rev-vdW-DF2 run on Rh(111) with adsorbed CH₃N finished: shortest interfacial N–Rh bond, adsorbate N to surface Rh = 1.98 angstrom, carbon–hydrogen bond length in the adsorbate = 1.10 angstrom, carbon–nitrogen bond length in the adsorbate = 1.45 angstrom